DFT results

| Formula | Symmetry | Theory | Energy relative to the bcc structure [meV/atom] |
|---|---|---|---|
| fcc chromium metal | - | MACE-MPA-0 (machine-learned potential) | 380.6 |
| niobium metal (Nb) | Fd-3m | RPA@r2SCAN | 143.9 |